{"formula": "Si", "case": "Au_Si-Cᵢ, charge 0, spin 3/2, about Cs symmetry, nucleus: Si with 3 Si at 2.38 to 2.39 Å and 1 Au at 2.53 Å, 5.66 Å from the atom with the most spin", "xc": "DD-PBE0 on HSE06 geometries", "remark": "a state with opposed spins is lower; the ground state is unsure", "spin density integrated over the atom's Voronoi cell [electrons]": 0.073}
{"formula": "free-standing ZrO₂ slab (parent phase: polar orthorhombic Pca21, orientation: (010), cation layers: 6)", "case": "polar along c, each face carrying 2 NH in place of 2 O per 27 Å²", "xc": "r2SCAN+rVV10", "remark": "not checked against measurements", "ECN of cation layer 1 from each surface, averaged over the two sides": 5.6, "ECN of cation layer 2 from each surface, averaged over the two sides": 6.6, "ECN of cation layer 3 from each surface, averaged over the two sides": 6.8}
{"formula": "hydroxylated monoclinic HfO2(-111), with 2.3 terminal OH and 2.3 bridging OH per nm²", "case": "reaction O-H* + SiH2(NEt2)2 → O-SiH2(NEt2)* + HNEt2 (first ligand exchange), 1.31 nm² cell", "xc": "r2SCAN+rVV10", "remark": "this method missed its lab check on barriers; a barrierless path may exist; a higher saddle may lie on the way; a lower path may exist; the reference surface relaxed to a lower form", "activation energy from the adsorbed state [eV]": 0.22, "transition-state energy relative to the separated reactants [eV]": -1.09, "overall reaction barrier, maximum energy rise from any state to a subsequent state, including product desorption [eV]": 1.05}
{"formula": "bcc Mo(110) with one adsorbed Si atom per cell", "case": "112 Å² surface cell", "xc": "r2SCAN + Boltzmann transport", "remark": "this method missed its lab check", "fraction of drift momentum lost in surface scattering, 1 - p (0 if specular)": 0.350, "current-direction-averaged slope of film resistivity versus inverse thickness per surface, thick-film limit [μΩ cm nm]": 3.69, "excess resistivity × film thickness per surface, thick-film limit, for current flow along [001] [μΩ cm nm]": 4.52, "excess resistivity × film thickness per surface, thick-film limit, for current flow along [1-10] [μΩ cm nm]": 2.85, "diffuse electron scattering cross section per defect [Å²]": 27.4, "added resistivity × thickness versus the clean surface, scaled to one defect per nm² [μΩ cm nm]": 2.89}
{"formula": "low-cristobalite SiO₂ (101) facet terminated by single silanols at 4.9/nm²", "case": "O atom (in C9H17N2O3Zr; bonded to C and O; accepting an H bond from O) of the adsorbed product of the step O-Zr(C5H5)(NMe2)2* + O3 → O-Zr(C5H5)(NMe2)(NMeCH2-OOOH)* (earlier: ZrCp(NMe2)3 binds at O-H and loses NMe2 as HNMe2), areal coverage of 0.61 per square nanometer", "xc": "r2SCAN ΔSCF on r2SCAN+rVV10 geometries", "remark": "not checked against measurements; the product may have lower forms; less sure, as electrons probably drifted into a level that the hole pulls down", "O 1s core-electron binding energy shift (ΔCEBE) relative to O bound to O in an isolated O₃ molecule [eV]": -2.81, "screening contribution to the O 1s binding energy shift vs. O bonded to O in gaseous O₃ [eV]": -2.15}
{"formula": "amorphous InGaZnO₄ with 6.9 OH/nm²", "case": "reaction O-H* + Hf(NMe2)4 → O-Hf(NMe2)3* + HNMe2 (first ligand exchange), periodic surface cell, 1.16 nm²", "xc": "r2SCAN+rVV10", "remark": "one patch of a glass that a learned potential made", "R(H-N) in the transition-state geometry, new bond [Å]": 1.55, "R(Hf-O) in the transition-state geometry, new bond [Å]": 2.23, "TS bond length of the O–H bond that is cleaved [Å]": 1.06, "TS bond length of the Hf–N bond that is cleaved [Å]": 2.19, "lower bound on ν_imag at the transition state [cm-1]": 114}
{"formula": "the reaction cyclo[C(CHC)CHCHCHCH]* → CHCHCHC(CH)CHC* on Ru(0001) precovered with 3.9 O per nm²", "case": "1.02 nm² cell", "xc": "r2SCAN+rVV10//rev-vdW-DF2", "remark": "not checked against measurements; the layer rearranges into a higher form than its reference, and a lower one may exist", "energy of reaction with all species adsorbed separately [eV]": 0.65}
{"formula": "the aqueous equilibrium [AuCl3(H2O)] + Cl⁻ ⇌ [AuCl4]⁻ + H2O", "xc": "ωB97M-V/SMD//B3LYP-D4 with no outer waters", "remark": "this method missed its lab check; the method's mean absolute error on like measurements is 8.1 log units", "base-10 logarithm of the binding constant K at 25 °C": 16.4, "standard molar Gibbs energy of reaction at 25 °C [kJ mol⁻¹]": -93.5}
{"formula": "the reaction TiCl2* + H* → TiCl* + HCl* on Si/Ti-terminated C54-TiSi2(131) (axes a < b < c)", "xc": "harmonic transition-state theory on RPBE//rev-vdW-DF2", "remark": "freeing the products takes more than this barrier; the saddle is mainly another motion than the bond's breaking; a reactant or product has no intact minimum", "log10 of the forward reaction rate per site in s⁻¹ at unit coverages and 200 °C": -16.2, "log10 of the forward reaction rate per site in s⁻¹ at unit coverages and 300 °C": -10.9, "log10 of the forward reaction rate per site in s⁻¹ at unit coverages and 400 °C": -7.1}
{"formula": "gas-phase dissociative electron attachment e⁻ + dmp → (CH3)2NCH2CH2⁻ + CH2", "case": "parent molecule: 3-dimethylaminopropyl radical", "xc": "CCSD(T)//ωB97X-D3(BJ)", "remark": "not checked against measurements", "0 K thermochemical threshold energy [eV]": 3.92}
{"formula": "rutile-structured TiO₂ with Ti-site co-substitution of 1 Al and 1 V per 16-f.u. supercell", "case": "most stable configuration found, cell and ions fully relaxed, Cm symmetry, ideal rutile axes (a ≤ b)", "xc": "PBEsol on r2SCAN+rVV10 geometries", "remark": "not checked against measurements", "average Born effective charge of Ti along the a axis [e]": 5.94, "mean Born charge of titanium in the b direction [e]": 5.94, "average dynamical effective charge of titanium in the c direction [e]": 7.33, "average Born effective charge of V along the a axis [e]": 7.11, "mean Born charge of vanadium in the b direction [e]": 7.11, "average dynamical effective charge of vanadium in the c direction [e]": 6.00}
{"formula": "a vacancy of Si in free-standing monolayer MoSi2N4", "xc": "rev-vdW-DF2", "remark": "an unsure charge correction; such values missed their lab check", "(−1/−2) thermodynamic transition level above the valence band edge [eV]": 0.97, "(−1/−2) thermodynamic transition level below the conduction band edge [eV]": 0.80, "(-1/-2) charge transition level relative to the vacuum level [eV]": -4.61}
{"formula": "amorphous indium-zinc oxide (1:3 In:Zn)", "case": "O atom (neighbours Zn at 1.97 Å (which has 4 O), Zn at 2.00 Å (4 O), Zn at 2.02 Å (5 O), In at 2.11 Å (6 O)), melt-quench model no. 1, without defects", "xc": "LAK ΔSCF on r2SCAN geometries", "remark": "not checked against measurements; a learned potential made the glass", "O 1s core-level shift (CLS) from the mean O binding energy in the pristine film [eV]": 0.07}
{"formula": "first transition state in the aqueous cleavage of the Si-O bond of SiH2(OH)-OSiH3 (a cluster model of hydrogen silsesquioxane) by OH⁻", "case": "3 further explicit waters, etchant at 1 mol/L, associative path; at this point: Si-O forms and 2 H transfers", "xc": "B3LYP-D4/C-PCM", "Si–O(leaving group) distance [Å]": 1.706, "magnitude of the unstable-mode frequency [cm-1]": 793, "Si-O distance (forming bond) [Å]": 2.281, "∠(incoming group···central atom–leaving group) [deg]": 176}
{"formula": "monoclinic Ga₂O₃", "case": "Hᵢ-Oᵢ, ground-state structure at each charge state q", "xc": "DD-r2SCAN", "remark": "not checked against measurements", "(+1/−1) thermodynamic transition level above the valence band edge [eV]": 3.25, "rate of change with pressure of E_T − E_V for the (+1/-1) level [meV/GPa]": 16, "d[E_C − ε(+1/-1)]/dP [meV/GPa]": 29}
{"formula": "alpha-Al₂O₃", "case": "point defect Cᵢ, charge +4, atom: O with 1 C at 1.43 Å and 3 Al at 1.93 to 2.16 Å, 1.4 Å from the defect", "xc": "r2SCAN ΔSCF", "remark": "such values missed their lab check; metastable, as the same atoms form a lower defect", "E_B(O 1s) − E_B(O 1s, perfect crystal) [eV]": 3.68, "O 1s initial-state CLS vs. defect-free bulk [eV]": 3.86, "screening contribution to the O 1s binding-energy shift with respect to the pristine crystal [eV]": -0.18}
{"formula": "Ru2Al3", "sg": "I4/mmm", "case": "Ru on Al's site paired with one Al vacancy", "xc": "RPBE", "remark": "not checked against measurements; its lowest form is Ru vacancy plus 2 × Ru on Al's site; uses lower magnetic states in which it wasn't relaxed", "association energy (positive means attraction) for Ru vacancy and 2 × Ru on Al's site [eV]": 2.29}
{"formula": "gadolinium-doped wurtzite Al₀.₇₅Sc₀.₂₅N (16.7% of cation sites)", "case": "cell and ions relaxed to zero stress, one Al₂₈Sc₁₂Gd₈N₄₈ SQS cell, single ferroelectric domain", "xc": "r2SCAN+rVV10", "remark": "not checked against measurements", "elastic constant C11 [GPa]": 257, "elastic constant C12 [GPa]": 140, "elastic constant C13 [GPa]": 126, "elastic constant C33 [GPa]": 203, "elastic constant C44 [GPa]": 84}
{"formula": "oxygen vacancy near the a-HfO₂/a-InGa₃Zn₂O₈ interface", "case": "d = 6.3 Å from interface 2 into a-InGa₃Zn₂O₈, first shell 3 Ga / 1 Zn", "xc": "HISS", "remark": "one site in one model; the glass itself may hold the carrier; a nearby site is lower; a lower state of another sort isn't counted; a lower structure may be missing; the same calculation in HSE06 missed its lab check", "defect level (+2/0) above E_V of a-InGa₃Zn₂O₈ [eV]": 2.96}
{"formula": "Σ3 (112)[1-10] symmetric tilt grain boundary of CsCl-structured RuAl with substitutional Mn on Al sites", "case": "4.59 solutes per nm² of boundary", "xc": "DFT (LDA)", "magnetic moment of the Mn solute [Bohr magnetons]": 1.97}
{"formula": "Co(0001) with a single adatom", "case": "reaction Co(CH3COO)* → Co(CH3COO)(g) at the added Co atom (originally bonded to 3 Co), 1.31 nm^2 surface supercell", "xc": "r2SCAN+rVV10", "remark": "not checked against measurements; its electronic state is in doubt", "desorption energy of the etching product [eV]": 4.59}
{"formula": "an isolated pair of neutral O and Cr atoms", "case": "lowest electronic state found", "xc": "scalar-relativistic r2SCAN", "excitation energy from the lowest to the next electron configuration found at 0.9 Å [eV]": 0.87, "excitation energy from the lowest to the next electron configuration found at 1 Å [eV]": 0.03, "excitation energy from the lowest to the next electron configuration found at 1.1 Å [eV]": 0.11, "excitation energy from the lowest to the next electron configuration found at 1.2 Å [eV]": 0.15, "excitation energy from the lowest to the next electron configuration found at 1.3 Å [eV]": 0.51, "excitation energy from the lowest to the next electron configuration found at 1.4 Å [eV]": 0.82}
{"formula": "otherwise clean GaAs(111)A-2×2", "case": "reaction CH3* + H* → CH4(g) (recombinative desorption) at two bonded surface atoms (Ga-CH3 and As-H), periodic surface cell, 1.66 nm²", "xc": "RPBE//r2SCAN+rVV10", "remark": "r2SCAN+rVV10 missed its lab check on barriers; a higher saddle may lie on the way", "activation energy [eV]": 1.44, "reverse reaction barrier relative to the adsorbed product state [eV]": 2.28}